Task: estimate the DFT-r2SCAN result for SrMg4Ni (space group Pmma).
Answer: cell volume per atom 24.0 Å^3/atom

Q: What does r2SCAN+rVV10 give for Zn2SnSb3 (space group Cc)?
A: The 3d orbital population per Zn atom (occupied states) is 10, the band center ε_3d − EF of occupied Zn states is -6.95 eV, the 5s orbital population per Sn atom (occupied states) is 1.4, the band center ε_5s − EF of occupied Sn states is -7.58 eV, the 5p orbital population per Sn atom (occupied states) is 2.4 and the 5s orbital population per Sb atom (occupied states) is 1.7.

Task: estimate the DFT-r2SCAN result for ScTi2ZnN (space group P4/mmm).
Answer: d(log moment)/d(log volume) 4.67 and bulk modulus −V(∂P/∂V) 146 GPa

Task: estimate the r2SCAN+rVV10 result for PtIrTe6 (space group R-3).
Answer: Fermi-level density of states 0.35 per eV per atom

Task: estimate the DFT-r2SCAN result for CoPdZn2 (space group P4/mmm).
Answer: net spin moment 0.00 μB per atom

Q: What does r2SCAN+rVV10 shifted to the HSE06 gap give for C14H38N4NiO10 (space group P-1)?
A: The long-wavelength index of refraction is 1.58, the high-frequency dielectric constant is 2.51, the 589 nm refractive index is 1.60, the long-wavelength birefringence is 0.125, the double refraction for 589 nm light is 0.137 and the Abbe no. is 50.

Q: What does DFT-r2SCAN give for Hf2Si (space group P63/mmc)?
A: The elastic stiffness constant C11 is 234 GPa, the elastic stiffness constant C12 is 117 GPa, the elastic stiffness constant C13 is 71.0 GPa, the elastic stiffness constant C33 is 267 GPa and the elastic stiffness constant C44 is 74.5 GPa.

Task: estimate the DFT-r2SCAN result for Bi2CuO3(SO4) (space group C2/c).
Answer: ΔE_hull 2 meV/atom, cohesive energy per atom 4.19 eV atom⁻¹, mass per unit volume 6.91 g/cm³ and ΔHf (incl. SOC) -1.263 eV atom⁻¹

Q: What does r2SCAN+rVV10 give for RbAuPuS3 (space group Cmcm)?
A: The rubidium electric field gradient (Vzz) is 2.74 ×10²¹ V/m², the EFG asymmetry (Rb) is 0.79, the size of the Rb NMR quadrupolar coupling CQ is 8.84 MHz and the highest NQR transition frequency for Rb is 4.86 MHz.

Task: estimate the r2SCAN+rVV10 result for Er4OsBr4 (space group C2/c).
Answer: hole effective mass along c 0.60 m_e

Q: What does r2SCAN+rVV10 give for YbInBr4 (space group P2/m)?
A: The Yb-projected spin moment magnitude from a calculation with spin-orbit coupling is 0.37 μB.

Task: estimate the r2SCAN+rVV10 result for SbPS4 (space group P-1).
Answer: ΔE_hull 0.0 meV/atom, cohesive energy per atom 3.43 eV atom⁻¹, mass per unit volume 3.03 g/cm³ and ΔHf (incl. SOC) -0.314 eV atom⁻¹